DFT results

crystal & system & theory & remark & result \\
\hline
pseudomorphic Al$_{0.25}$Ga$_{0.75}$N/GaN(0001) & Ga atom (bonded to 3 N at 1.96 to 2.00 Å; 1.9 Å from the defect's centre; 6.1 Å into the Al0.25Ga0.75N from the interface at the N face (000-1) of GaN) at an N vacancy (charge 0; spin moment 1 μB; 6.1 Å into the Al0.25Ga0.75N from the interface at the Ga face (0001) of GaN) in a stack & HSE06 ΔSCF & atoms' shifts narrowly missed their lab check; one small model of the interface; the alloy is an ordered stand-in; the mean of any spin-split line & core-level Ga 2p binding-energy shift (relative to the same atom without the defect) -0.30 eV \\
amorphous InGaZnO_x (In/Ga/Zn molar ratio 3/1/1) & Ga atom (with a share of the trapped electrons; neighbours O at 1.84, 1.87 and 1.87 Å; nearest metal In at 2.60 Å; 3.5 Å from the defect) at an O vacancy holding one H (charge -1; as H on metal; the missing O was bonded to 4 In; nearest metals In at 2.2 Å, In at 2.3 Å, In at 2.5 Å, In at 2.6 Å and Ga at 3.5 Å) & LAK ΔSCF on r²SCAN geometries & not checked against measurements; a learned potential made the glass; it may ionize in a larger cell; metals trap two of the electrons, and in HSE06 such forms are almost never as stable as charge +1; without the cell's charged background, about 0.2 eV higher per unit of positive charge & core-level Ga 2p binding-energy shift (relative to its element's mean in the defect-free film) -0.42 eV \\
amorphous In-Ga-Zn oxide (In:Ga:Zn = 1:4:1) & Ga atom (neighbours O at 1.83, 1.84 and 1.89 Å; H at 1.56 Å; nearest metal Ga at 3.12 Å; 1.5 Å from the defect) at an O vacancy holding two H (charge +2; as one H on metal and a hydroxyl; the missing O was bonded to 3 Ga; nearest metals Ga at 1.5 Å, Zn at 2.9 Å, Ga at 3.0 Å, Ga at 3.0 Å and Ga at 3.0 Å) & HSE06 ΔSCF on r²SCAN geometries & not checked against measurements; a learned potential made the glass; includes a lasting rearrangement of the glass; without the cell's charged background, about 0.2 eV higher per unit of positive charge & core-level Ga 2p binding-energy shift (relative to its element's mean in the defect-free film) -0.34 eV \\
baddeleyite (zirconium oxide) & complex of a gallium atom occupying a zirconium lattice site and a missing oxygen atom, charge -3, on the O site with 3 Zr at 2.05 to 2.16 Å, atom: Ga with 2 O at 1.89 to 2.46 Å and 1 Zr at 2.75 Å, part of the defect & r²SCAN ΔSCF & such values missed their lab check, which had only other elements & core-level Ga 2p binding-energy shift (relative to Ga on Zr's site at charge -1) -1.43 eV; initial-state part of the Ga 2p shift (relative to Ga on Zr's site at charge -1) -0.48 eV; final-state (screening) part of the Ga 2p shift (relative to Ga on Zr's site at charge -1) -0.95 eV \\